Calculations on the etch step I(g) → I (on its neighbour Si and a further Si), with the surface's Si-Si parted (the first reaction of I• near the Si-Si back bond of (*Si)2(*SiH)SiI) on H-terminated Si(100)-(2×1), one H per dimer atom (cell area 1.18 nm²) with rev-vdW-DF2//r2SCAN+rVV10 (remark: r2SCAN+rVV10 missed its lab check on barriers; a barrierless path may exist; a lower path may exist; another bond may react more easily; semilocal DFT tends to lower or remove radicals' barriers; the saddle may be that of another motion) yield a reverse barrier of 0.17 eV.
With r2SCAN+rVV10, we obtain for the reaction Mg(C5H5)2(g) + H* → MgC5H5* + C5H6(g) (exchange with a surface group; the molecule's C atom bonds to the surface group's H atom, and the rest of the molecule stays on the surface) at a surface N adatom on InN(0001)-2×2, N adatom structure, H-covered (surface supercell of 1.30 nm²) (remark: not checked against measurements; a barrierless path may exist; a higher saddle may lie on the way; the saddle covers only a later part of the step; the saddle covers only part of the step) a reverse barrier (from the adsorbed products) of 0.31 eV.
Calculations on an O vacancy close to the o-HfO2(100)/a-SiO2 heterointerface (5.0 Å into the amorphous SiO2 from interface 1, total charge +1, reaction: Si-H-Si → Si-Si + H on a nearby anion) with HISS (remark: one path at one site in one model; the end differs between HSE06 and r2SCAN; not checked against measurements) yield a reverse barrier of 0.61 eV and a reaction energy (final less initial state) of 1.05 eV.
With RPBE//r2SCAN+rVV10, we obtain for the etch step *TaF3 + *F → TaF4(g) (the Ta is an adatom, and takes F from the terrace) on Ta(110) with a terrace F density of 0.8 per nm² (cell area 1.23 nm²) (remark: not checked against measurements; a higher saddle may lie on the way) a reverse barrier (from the adsorbed products) of 0.80 eV.
Calculations on the etch step (*O)3SiF + HF(g) + NH3(g) → (*O)2SiF2 + *OH + NH3(g) (HF breaking the Si-O back bond, with NH3 as the proton's relay) on amorphous SiO2 surface with 1.4 free OH/nm² (Si site with initial bond lengths Si-F 1.58 Å and Si-O 1.63, 1.63, 1.65 Å, breaking the 1.65 Å bond, 1.45 nm² cell) with rev-vdW-DF2//r2SCAN+rVV10 (remark: r2SCAN+rVV10 missed its lab check on barriers; a barrierless path may exist; a higher saddle may lie on the way; one patch of a glass that a learned potential made; one site of one small amorphous model; the saddle covers only a later part of the step; the saddle covers only part of the step; the surface is metastable, as it has a lower form) yield a reverse barrier (from the adsorbed products) of 1.03 eV.
With r²SCAN, we obtain for an As dangling bond with one As, one Ga and one In back-bond near the Al2O3/As-terminated In0.5Ga0.5As(001) interface (1.3 Å into the In0.5Ga0.5As from interface 1, the upper As-terminated (001) face of In0.5Ga0.5As against Al2O3, total charge -1, reaction: As-H + H in a bond of the channel → bare As + H2) (remark: one path at one site in one model; an end point may not be fully relaxed; may include a change elsewhere in the stack; the products have a lower arrangement; not checked against measurements) a reverse barrier of 0.42 eV.
Calculations on the etch step COF2(g) → COF (on 1 P) + F (on 1 Ga) (COF2 breaking its C-F bond) on bare GaP(110) (1.25 nm² cell) with r2SCAN+rVV10 (remark: not checked against measurements; the path starts from an adduct; the saddle covers only a later part of the step; the saddle covers only part of the step) yield a reverse barrier of 0.59 eV.
With r2SCAN+rVV10, we obtain for the reaction SbH3(g) → SbH2* + H* (dissociative adsorption; SbH2 goes to the Sn atom and H to the Ge atom) at the two atoms of one dimer (bare Ge and bare Sn) on otherwise H-covered Ge(001)-2×1 (2.56 nm² cell) (remark: this method missed its lab check on barriers; one fragment hasn't reached its own site; other bonds change too) a reverse barrier of 1.26 eV.